Computed values

compound  symmetry  measured  method  result
BiNaSe2  #156  BiNaSe2 (NaCl type, disordered cations, Fm-3m): density 6.4 g/cm³ (powder, pycnometer)  DFT-PBE  calculated density 4.708 g/cc; ⟨d_NN⟩ 2.764 Å; length of lattice vector a 5.012 Å; unit-cell edge length c 6.322 Å; average distance between Se and its 4 nearest neighbours 2.897 Å
ordered WS1.5Se0.5  #156  -  PBE+D3(BJ)  calculated density 8.352 g/cc; ⟨d_NN⟩ 2.430 Å; length of lattice vector a 3.184 Å; unit-cell edge length c 12.29 Å; average distance between W and its 6 nearest neighbours 2.440 Å